Simulation summary

| compound | case | functional | remark | segregation energy from its most stable form, off the lattice sites beside an empty Cu site, in bulk CuAl2 (negative if bound) (most stable site) [eV] |
|---|---|---|---|---|
| substitutional S at the Cu site of the coincident-site heterointerface between Al-terminated θ-phase CuAl2(001) and a two-layer graphene stack | one solute per 1.08 nm² of interface, 3:20 surface-cell match, rotation angle 15°, graphene under 3.5% and -0.4% in-plane strain | RPBE+D4 | not checked against measurements; an idealized interface, with no sites tried inside the graphene; its dispersion energy is unsure; its electronic state is unsure; the solute relaxes over 1 Å off that site | -2.12 |